Simulation summary

| compound | system | method | remark | result |
|---|---|---|---|---|
| Si(110), with one H on each top Si atom | etch step (*Si)SiCl3 + HCl(g) → *SiH + SiCl4(g) (HCl breaking the last Si-Si back bond; once the site has reacted with 2 HCl), 1.25 nm² cell | r2SCAN+rVV10 | may include the relief of strain in an etched pit | length of the newly formed Si–H bond in the product 1.49 angstrom |
| a-SiO2 surface with OH coverage of 4.1 nm⁻² | etch step (*O)3SiF + H2(g) → (*O)2SiHF + *OH (H2 breaking the Si-O back bond), cleavage of the 1.63 Å bond of the Si initially coordinated by F at 1.58 Å and O at 1.60, 1.61 and 1.63 Å, cell area 1.45 nm² | r2SCAN+rVV10 | one patch of a glass that a learned potential made; one site of one small amorphous model; the reference surface relaxed to a lower form; the surface is metastable, as it has a lower form | length of the newly formed Si–H bond in the product 1.46 angstrom; length of the newly formed O–H bond in the product 0.97 angstrom |